DFT results

When zirconium dissolved at low concentration in L12 Ni3Fe (Pm-3m, #221) is calculated with r²SCAN (remark: it replaces Fe), the heat of solution at saturation is 0.98 eV and the change of volume is 8.9 Å³ per solute atom.

We ran r²SCAN on a dilute Ga solute in CoNiSi4 (P4/mmm) (remark: it replaces Si) and found that its heat of solution at saturation is 0.28 eV and its change of volume is 3.1 Å³ per solute atom.

When copper dissolved at low concentration in bismuth iridate pyrochlore is calculated with r²SCAN (remark: it replaces Bi), the heat of solution at saturation is -0.48 eV and the change of volume is -9.2 Å³ per solute atom.

We ran r²SCAN+rVV10 on manganese dissolved at low concentration in zinc-blende mercuric selenide (remark: it replaces Hg) and found that its heat of solution at saturation is 0.15 eV, its change of volume is -9.1 Å³ per solute atom and its solute moment is 4.3 μB.

When antimony dissolved at low concentration in theta-tantalum mononitride is calculated with r²SCAN (remark: it replaces Ta), the heat of solution at saturation is 4.52 eV and the change of volume is 4.9 Å³ per solute atom.

We ran r²SCAN on tin dissolved at low concentration in Ti3Se4 (C2/m, #12) (remark: it replaces Se) and found that its heat of solution at saturation is 1.08 eV and its change of volume is 3.5 Å³ per solute atom.

When dilute O substituting for C (O_C) in MoYC2 (Pnma, #62) is calculated with r²SCAN, the heat of solution at saturation is 0.75 eV and the change of volume is -1.0 Å³ per solute atom.

When a dilute P solute in Sc3PtSi3 (Pnma) is calculated with r²SCAN (remark: it replaces Si), the heat of solution at saturation is 0.86 eV and the change of volume is -2.4 Å³ per solute atom.

We ran r²SCAN on a dilute Bi solute in Ta2GaC MAX phase (P63/mmc) (remark: it replaces Ga) and found that its heat of solution at saturation is 1.99 eV and its change of volume is 9.0 Å³ per solute atom.

When tin dissolved at low concentration in dicobalt boride (Co2B) (I4/mcm, #140) is calculated with r²SCAN (remark: it replaces Co), the heat of solution at saturation is 2.60 eV and the change of volume is 9.1 Å³ per solute atom.

When a dilute La solute in WGe2 (Pnma) is calculated with r²SCAN (remark: it replaces W), the heat of solution at saturation is 4.68 eV and the change of volume is 23.6 Å³ per solute atom.

When ruthenium dissolved at low concentration in beta1-AlCu3 is calculated with r²SCAN (remark: it replaces Cu), the heat of solution at saturation is 1.04 eV and the change of volume is 2.8 Å³ per solute atom.

When a dilute Ni solute in β-brass (CuZn) (Pm-3m) is calculated with r²SCAN (remark: it replaces Cu), the heat of solution at saturation is 0.07 eV and the change of volume is -1.7 Å³ per solute atom.

We ran r²SCAN on gallium dissolved at low concentration in PdScGe (P-62m, #189) (remark: it replaces Ge) and found that its heat of solution at saturation is -0.34 eV and its change of volume is -0.2 Å³ per solute atom.

When a dilute Si solute in SrCu4Sn2 (I4/mcm) is calculated with r²SCAN (remark: it replaces Sn), the heat of solution at saturation is 0.35 eV and the change of volume is -10.3 Å³ per solute atom.

We ran r²SCAN on a dilute Sc solute on Y's site in YB12 (Fm-3m) and found that its heat of solution at saturation is 0.04 eV, its change of volume is -3.7 Å³ per solute atom and its strongest binding with a neighbouring vacancy is 0.14 eV.

When rhodium dissolved at low concentration in Chevrel-phase Mo6BaS8 is calculated with r²SCAN (remark: it replaces Mo), the heat of solution at saturation is 0.05 eV and the change of volume is -2.6 Å³ per solute atom.

We ran r²SCAN on dilute La substituting for Zr (La_Zr) in AlB2-type zirconium diboride (P6/mmm, #191) and found that its heat of solution at saturation is 2.56 eV and its change of volume is 11.7 Å³ per solute atom.

We ran r²SCAN on dilute Hf substituting for Y (Hf_Y) in yttrium tetraboride (YB4) (P4/mbm, #127) and found that its heat of solution at saturation is 1.58 eV and its change of volume is -5.2 Å³ per solute atom.

When a dilute Cu solute in WFe2 (P63/mmc) is calculated with r²SCAN (remark: it replaces Fe), the heat of solution at saturation is 0.43 eV and the change of volume is -1.9 Å³ per solute atom.

We ran r²SCAN on aluminum dissolved at low concentration in V8C7 (P4_332, #212) (remark: it replaces V) and found that its heat of solution at saturation is 1.07 eV and its change of volume is 0.9 Å³ per solute atom.

When copper dissolved at low concentration in fluorite-type Sn2Pt (Fm-3m, #225) is calculated with r²SCAN (remark: it replaces Sn), the heat of solution at saturation is 0.12 eV and the change of volume is -16.9 Å³ per solute atom.

We ran r²SCAN on selenium dissolved at low concentration in anti-CdI2-type dititanium oxide (P-3m1, #164) (remark: it replaces Ti) and found that its heat of solution at saturation is 2.53 eV and its change of volume is 4.3 Å³ per solute atom.

When nickel dissolved at low concentration in FeSi-type chromium monosilicide is calculated with r²SCAN (remark: it replaces Cr), the heat of solution at saturation is 0.29 eV, the change of volume is -2.9 Å³ per solute atom and the solute moment is -0.2 μB.